1. ZnInGaO4 [R3m, rhombohedral], oxygen vacancies, modeled as an ordered structure, defect of charge +2 at the oxygen site surrounded by 1 Zn and 3 In atoms: DFT-r2SCAN (remark: a lower structure may have been missed; this charge state may not be the stable one) distance from the vacant site to Zn (the nearest Zn) 2.33 Å, distance from the vacant site to In (the 3 nearest In) 2.42 Å
2. wurtzite ZnO [P63mc], vacancy on O's site, charge +2: DFT-r2SCAN (remark: a lower structure may have been missed; this charge state may not be the stable one) distance from the vacant site to Zn (the 3 nearest Zn) 2.42 Å, distance from the vacant site to Zn (the 4th nearest Zn) 2.51 Å